First-principles data

## BaMnAs [P4/nmm], at 4.5 GPa
PBEsol+DMFT results
largest long-lived d-shell local moment in the paramagnetic state: 2.413 Bohr magnetons
largest instantaneous d-electron local moment: 2.888 Bohr magnetons

## CrMn$_{2}$Co [Fm-3m], biaxial ε$_{∥}$ = +0.8%, (110) plane
PBEsol+DMFT results
largest long-lived d-shell local moment in the paramagnetic state: 1.706 Bohr magnetons
largest instantaneous d-electron local moment: 2.572 Bohr magnetons
quasiparticle mass renormalisation: 3.114

## quaternary Heusler CrFeCoGe, ε$_{biax}$ = +1.6% in the (001) plane, all other strains zero
PBEsol+DMFT results
largest long-lived d-shell local moment in the paramagnetic state: 2.359 Bohr magnetons
largest instantaneous d-electron local moment: 2.893 Bohr magnetons

## VTe [Cmcm]
PBEsol+DMFT results
largest long-lived d-shell local moment in the paramagnetic state: 2.653 Bohr magnetons
largest instantaneous d-electron local moment: 2.936 Bohr magnetons

## Fe$_{3}$Sn$_{2}$ [R-3m], at 6 GPa
PBEsol+DMFT results
largest long-lived d-shell local moment in the paramagnetic state: 1.348 Bohr magnetons
largest instantaneous d-electron local moment: 2.095 Bohr magnetons
quasiparticle mass renormalisation: 3.277

## Ti$_{2}$Ag [Cmmm]
PBEsol+DMFT results
largest long-lived d-shell local moment in the paramagnetic state: 0.496 Bohr magnetons
largest instantaneous d-electron local moment: 1.746 Bohr magnetons
quasiparticle mass renormalisation: 1.418

## Mn$_{3}$CoSn$_{4}$ [P4/mmm]
PBEsol+DMFT results
largest long-lived d-shell local moment in the paramagnetic state: 3.603 Bohr magnetons
largest instantaneous d-electron local moment: 3.725 Bohr magnetons

## CrGe$_{2}$F$_{6}$ [P-1]
PBEsol+DMFT results
largest long-lived d-shell local moment in the paramagnetic state: 3.934 Bohr magnetons
largest instantaneous d-electron local moment: 3.958 Bohr magnetons

## TiMn$_{2}$Se$_{6}$ [P-3m1]
PBEsol+DMFT results
largest long-lived d-shell local moment in the paramagnetic state: 2.985 Bohr magnetons
largest instantaneous d-electron local moment: 3.255 Bohr magnetons

## Ir4Mn [C2/m], at 8 GPa
PBEsol+DMFT results
largest long-lived d-shell local moment in the paramagnetic state: 1.981 Bohr magnetons
largest instantaneous d-electron local moment: 2.731 Bohr magnetons
quasiparticle mass renormalisation: 2.488

## LaMn$_{2}$SiN [Cmcm], uniaxial [100] strain of -0.75%
PBEsol+DMFT results
largest long-lived d-shell local moment in the paramagnetic state: 3.533 Bohr magnetons
largest instantaneous d-electron local moment: 3.745 Bohr magnetons

## Ta$_{4}$V$_{3}$ [P6/mmm]
PBEsol+DMFT results
largest long-lived d-shell local moment in the paramagnetic state: 0.196 Bohr magnetons
largest instantaneous d-electron local moment: 1.861 Bohr magnetons
quasiparticle mass renormalisation: 1.131

## MnPt$_{7}$ [I4/mmm]
PBEsol+DMFT results
largest long-lived d-shell local moment in the paramagnetic state: 4.035 Bohr magnetons
largest instantaneous d-electron local moment: 4.131 Bohr magnetons

## NiGeF$_{4}$ [Pmn2$_{1}$]
PBEsol+DMFT results
largest long-lived d-shell local moment in the paramagnetic state: 1.931 Bohr magnetons
largest instantaneous d-electron local moment: 1.949 Bohr magnetons

## Zr$_{6}$CrSb$_{2}$ [P-62m], uniaxial [1-100] strain of -0.5%
PBEsol+DMFT results
largest long-lived d-shell local moment in the paramagnetic state: 0.458 Bohr magnetons
largest instantaneous d-electron local moment: 2.088 Bohr magnetons
quasiparticle mass renormalisation: 1.085

## BaCu$_{3}$O$_{4}$ [Cmmm], uniaxial [001] strain of +1.5%
PBEsol+DMFT results
largest long-lived d-shell local moment in the paramagnetic state: 0.456 Bohr magnetons
largest instantaneous d-electron local moment: 0.910 Bohr magnetons
quasiparticle mass renormalisation: 3.131